Computed values

- Ir [Fm-3m, no. 225], isolated 0.27 nm thick (110) slab, 2 atomic layers: r2SCAN electronic density of states at the Fermi energy, N(E_F) 0.930 states/(eV atom)
- Ag [Fm-3m, no. 225], freestanding 1.55-nm-diameter nanowire oriented along the [100] direction, 45 atoms per repeat: RPBE on rescaled r2SCAN geometries electronic density of states at the Fermi energy, N(E_F) 0.279 states/(eV atom)
- Rh [Fm-3m, no. 225], isolated 0.66 nm thick (111) slab, 3 atomic layers, with 8 N atoms/nm² adsorbed in an ordered layer on the top face: RPBE on rescaled r2SCAN geometries (remark: functionals differ widely on its moments) N(E_F) per atom of the conductor 1.74 states/(eV atom)
- Mo [Im-3m, no. 229], randomly distributed H interstitials, 3.0 per 100 lattice sites: LDA on PBEsol geometries electronic density of states at the Fermi energy, N(E_F) 0.58 states/(eV atom)
- RhSi [Pnma], randomly placed interstitial O atoms, 3.0 per 100 lattice sites: r2SCAN on PBEsol geometries (remark: many defects may have changed form on relaxing) electronic density of states at the Fermi energy, N(E_F) 0.30 states/(eV atom)
- Au [Fm-3m, no. 225], freestanding 1.31-nm-diameter nanowire oriented along the [111] direction, 55 atoms per repeat: PBEsol on rescaled r2SCAN geometries electronic density of states at the Fermi energy, N(E_F) 0.554 states/(eV atom)
- Cu [Fm-3m, no. 225], freestanding 0.99-nm-diameter nanowire oriented along the [111] direction, 42 atoms per repeat: RPBE on rescaled r2SCAN geometries electronic density of states at the Fermi energy, N(E_F) 0.266 states/(eV atom)
- W [Im-3m], free-standing 0.67 nm thick (110) film, 3 atomic layers, with 7 N atoms/nm² adsorbed in an ordered layer on the top face: RPBE on rescaled r2SCAN geometries N(E_F) per atom of the conductor 0.684 states/(eV atom)
- TaP [I4_1md, no. 109], freestanding 1.2-nm-diameter nanowire oriented along the [100] direction, 24 atoms per repeat, as Ta12P12: PBEsol on rescaled r2SCAN geometries (remark: functionals differ widely on its moments; another spin state competes) electronic density of states at the Fermi energy, N(E_F) 0.637 states/(eV atom)
- structurally amorphous ZrN, melt-quenched: r2SCAN on PBEsol geometries (remark: a learned potential made the glass) Fermi-level density of states 0.34 states/(eV atom), energy above the Fm-3m crystal 0.483 eV/atom
- RuAl [Pm-3m, no. 221], freestanding 1.52-nm-diameter nanowire oriented along the [110] direction, 58 atoms per repeat, as Al29Ru29: RPBE on rescaled r2SCAN geometries (remark: functionals differ widely on its moments) electronic density of states at the Fermi energy, N(E_F) 0.837 states/(eV atom)
- MoSi2 [I4/mmm, no. 139], isolated 3.13 nm thick (001) slab, 24 atomic layers, both faces Si-terminated and cut 1.29 Å above the next Mo layer: r2SCAN electronic density of states at the Fermi energy, N(E_F) 0.123 states/(eV atom)